{"compound": "cubic YScIr₆B", "space_group": "F4̄3m", "method": "r2SCAN+rVV10", "remark": "doubtful: it includes the strain energy of another functional's geometry", "energy of mixing from Sc2Ir6B and Y2Ir6B in the Fm-3m structure [meV/atom]": 11.61}